First-principles data

Task: estimate the DFT (r2SCAN) result for hydrogen at the Σ5 (310)[001] symmetric tilt grain boundary in fcc copper (A = 0.81 nm² per solute) (remark: not checked against measurements).
Answer: energy change on moving the solute from an interstitial site in bulk Cu to its most stable site on either fracture surface -0.73 eV